crystal, system, method, remark, result
underdense amorphous InGaZnO4 of density 5.53 g/cm³, "O vacancy (charge +1; the missing O was bonded to 3 In and 1 Ga; nearest metals Ga at 1.8 Å, In at 2.3 Å, In at 2.5 Å, In at 2.7 Å and Ga at 3.3 Å)", DFT-r2SCAN, not checked against measurements; a learned potential made the glass; this form is never the stable one in HSE06, "overall ESR hyperfine broadening from In, Ga and H nuclei (standard deviation σ) 114.6 mT; rms width of the whole ESR spectrum from In, Ga and H hyperfine coupling with the dominant nucleus omitted 13.0 mT; spin participation number divided by the number of atoms in the cell (N ≈ 170) 0.027"
a-Ga-Zn-O (cation ratio Ga:Zn = 5:1), "O vacancy holding one H (charge 0; as H on metal; the missing O was bonded to 2 Ga and 2 Zn; nearest metals Zn at 1.8 Å, Ga at 1.9 Å, Zn at 2.2 Å, Ga at 2.3 Å and Ga at 3.2 Å)", HSE06 on r2SCAN geometries, not checked against measurements; a learned potential made the glass; this form is never the stable one in HSE06, "overall ESR hyperfine broadening from In, Ga and H nuclei (standard deviation σ) 67.1 mT; rms width of the whole ESR spectrum from In, Ga and H hyperfine coupling with the dominant nucleus omitted 17.9 mT; spin participation number divided by the number of atoms in the cell (N ≈ 170) 0.039"
am-Ga2O3, "interstitial H (charge 0; as unbonded H; nearest metals Ga at 2.4 Å, Ga at 2.7 Å, Ga at 2.8 Å, Ga at 2.9 Å and Ga at 3.0 Å)", LAK on r2SCAN geometries, not checked against measurements; a learned potential made the glass; this form is never the stable one in HSE06, "overall ESR hyperfine broadening from In, Ga and H nuclei (standard deviation σ) 24.3 mT; rms width of the whole ESR spectrum from In, Ga and H hyperfine coupling with the dominant nucleus omitted 2.8 mT; spin participation number divided by the number of atoms in the cell (N ≈ 180) 0.015"
amorphous In-Ga-Zn oxide (In:Ga:Zn = 1:3:6), "O vacancy (charge +1; the missing O was bonded to 1 Ga and 2 Zn; nearest metals Zn at 1.8 Å, Ga at 1.8 Å, Ga at 2.8 Å, Zn at 2.9 Å and Zn at 3.4 Å)", HSE06 on r2SCAN geometries, not checked against measurements; a learned potential made the glass; it may ionize in a larger cell; this form is never the stable one in HSE06, "overall ESR hyperfine broadening from In, Ga and H nuclei (standard deviation σ) 36.6 mT; rms width of the whole ESR spectrum from In, Ga and H hyperfine coupling with the dominant nucleus omitted 12.3 mT; spin participation number divided by the number of atoms in the cell (N ≈ 150) 0.057"